Computed values

Crystal, Symmetry, Theory, B0 [GPa]
As7Fe12Tb5, No. 123, DFT (r2SCAN), 96
N13Si4Ti7, No. 166, DFT-PBEsol, 111